Calculated properties

Cu$_3$In$_3$Mg$_2$ (P6$_3$/mcm) by DFT (r2SCAN) → mean Bader atomic volume of magnesium 6.2 Å^3, mean Bader atomic volume of copper 21.0 Å^3, mean Bader atomic volume of indium 24.2 Å^3
In$_3$Ni$_2$RhY$_3$ (P$\bar{6}$2m) by DFT (r2SCAN) → Re(ε) at 633 nm 1.7, imaginary dielectric function ε$_2$(633 nm) 15
C$_7$H$_5$MnNO$_5$ (P2$_1$/c) by r2SCAN+rVV10 → average Bader charge of N -1.36 e, average Bader charge of H 0.32 e, average Bader charge of Mn 1.60 e, average Bader charge of C 0.65 e, average Bader charge of O -1.28 e
CaMn$_2$O$_{10}$P$_2$ (Fddd) by r2SCAN+U → electron mass parallel to the c-axis 1.2 m₀, effective electron mass in the a direction 1.3 m₀, b-axis electron effective mass 1.8 m₀